Within LAK on r²SCAN geometries, an H atom (neighbours In at 1.71 Å (which has 5 O); nearest O at 2.49 and 2.53 Å) at an O vacancy holding one H (charge -1; as H on metal; the missing O was bonded to 1 In and 2 Ga; nearest metals Ga at 1.7 Å, Ga at 1.8 Å, In at 2.4 Å, Zn at 2.8 Å and Zn at 3.2 Å) in InGaZnO$_4$ in the amorphous phase (remark: such values missed their lab check, which had only other elements; a learned potential made the glass; metals trap two of the electrons, and in HSE06 such forms are almost never as stable as charge +1) is found to have a C_Q(²H) of 0.065 MHz and a quadrupole asymmetry parameter η of 0.14. An H atom (of a hydroxyl; nearest O at 0.970 and 2.23 Å; its O has Ga at 1.87 Å (which has 5 O), Ga at 2.03 Å (4 O)) at interstitial H (charge -1; as a hydroxyl; nearest metals Ga at 2.4 Å, Ga at 2.6 Å, Ga at 2.7 Å, Zn at 3.0 Å and Ga at 3.2 Å) in non-crystalline Ga-Zn oxide of metal composition Ga:Zn = 5:1 was studied in HSE06 on r²SCAN geometries (remark: such values missed their lab check, which had only other elements; a learned potential made the glass; metals trap two of the electrons), where its C_Q(²H) equals 0.283 MHz and its quadrupole asymmetry parameter η equals 0.07. An H atom (neighbours In at 1.80 Å (which has 5 O), In at 1.96 Å (5 O); nearest O at 2.47 and 2.48 Å) at an O vacancy with one H 3.5 Å away (charge -1; as H on metal; the missing O was bonded to 2 In and 1 Zn; the metals nearest to the vacant site are In at 1.6 Å, Zn at 1.7 Å, Zn at 1.8 Å, In at 3.6 Å and Zn at 4.0 Å) in amorphous In-Ga-Zn-O (In:Ga:Zn = 2:1:2) was studied in LAK on r²SCAN geometries (remark: such values missed their lab check, which had only other elements; a learned potential made the glass; metals trap two of the electrons, and in HSE06 such forms are almost never as stable as charge +1), where its C_Q(²H) equals 0.079 MHz and its quadrupole asymmetry parameter η equals 0.02. Within LAK on r²SCAN geometries, an H atom (of a hydroxyl; nearest O at 0.971 and 2.42 Å; its O has Ga at 1.87 Å (which has 4 O), In at 2.25 Å (6 O)) at interstitial H (charge +1; as a hydroxyl; nearest metals Ga at 2.3 Å, In at 2.8 Å, Ga at 3.0 Å, Zn at 3.1 Å and Ga at 3.2 Å) in amorphous In-Ga-Zn oxide (In:Ga:Zn = 1:4:1) (remark: such values missed their lab check, which had only other elements; a learned potential made the glass; includes a lasting rearrangement of the glass) is found to have a C_Q(²H) of 0.284 MHz and a quadrupole asymmetry parameter η of 0.11. An H atom (of a hydroxyl; nearest O at 0.984 and 1.83 Å; its O has Zn at 2.03 Å (which has 5 O), In at 2.27 Å (6 O), In at 2.36 Å (5 O)) at interstitial H (charge +1; as a hydroxyl; nearest metals Zn at 2.5 Å, Zn at 2.6 Å, Zn at 2.6 Å, In at 2.6 Å and In at 2.8 Å) in non-crystalline In-Zn oxide of metal composition In:Zn = 1:1 was studied in LAK on r²SCAN geometries (remark: such values missed their lab check, which had only other elements; a learned potential made the glass), where its C_Q(²H) equals 0.233 MHz and its quadrupole asymmetry parameter η equals 0.03. Within LAK on r²SCAN geometries, an H atom (neighbours Ga at 1.57 Å (which has 3 O), Zn at 1.93 Å (4 O); nearest O at 2.50 and 2.62 Å; H at 2.03 Å) at an O vacancy holding two H (charge 0; as two H on metals; the missing O was bonded to 2 Ga and 2 Zn; nearest metals Zn at 1.9 Å, Ga at 2.0 Å, Ga at 2.1 Å, Zn at 2.4 Å and Zn at 3.4 Å) in amorphous In-Ga-Zn-O (In:Ga:Zn = 1:3:2) (remark: such values missed their lab check, which had only other elements; a learned potential made the glass) is found to have a C_Q(²H) of 0.090 MHz and a quadrupole asymmetry parameter η of 0.10. Within r²SCAN, an H atom (neighbours Ga at 1.69 Å (which has 3 O), Zn at 1.88 Å (3 O), Zn at 1.89 Å (3 O); nearest O at 2.55 and 2.71 Å) at an O vacancy with one H 3.4 Å away (charge -1; as H on metal; the missing O was bonded to 1 Ga and 3 Zn; the metals nearest to the vacant site are Zn at 1.5 Å, Ga at 1.6 Å, Zn at 2.8 Å, Zn at 3.3 Å and Zn at 3.4 Å) in amorphous In-Ga-Zn-O (In:Ga:Zn = 1:1:2) (remark: such values missed their lab check, which had only other elements; a learned potential made the glass; metals trap two of the electrons, and in HSE06 such forms are almost never as stable as charge +1; the sign means little, as η is near 1) is found to have a C_Q(²H) of 0.045 MHz and a quadrupole asymmetry parameter η of 0.93. Within LAK on r²SCAN geometries, an H atom (of a hydroxyl; nearest O at 0.973 and 2.39 Å; its O has Ga at 1.90 Å (which has 5 O), Ga at 2.10 Å (6 O)) at interstitial H (charge +1; as a hydroxyl; nearest metals Ga at 2.3 Å, Ga at 2.6 Å, Ga at 2.7 Å, Ga at 2.7 Å and Ga at 2.9 Å) in amorphous Ga2O3 (remark: such values missed their lab check, which had only other elements; a learned potential made the glass) is found to have a C_Q(²H) of 0.276 MHz and a quadrupole asymmetry parameter η of 0.07.